First-principles data

Calculations on ordered MoS0.5Se1.5 (space group Pmn21) with DFT (PBEsol) yield a theoretical band gap Eg of 0.70 eV.
Calculations on the lanthanum yttriate (11-20) surface (space group P3m1) (d_slab = 3.8 Å) with WC yield an E_vac − E_CBM of 0.89 eV.
With DFT (PBEsol), we obtain for the (010) surface of PbSnS2 (space group Amm2) (10.2 Å film) an ionization energy of 4.82 eV.
With r2SCAN meta-GGA, we obtain for CsK (space group Pm-3m) a mass density of 1.456 g cm⁻³, a mean nearest-neighbor separation of 5.031 Å, an average distance between Cs and its 8 nearest neighbours of 5.031 Å and an average distance between K and its 8 nearest neighbours of 5.031 Å.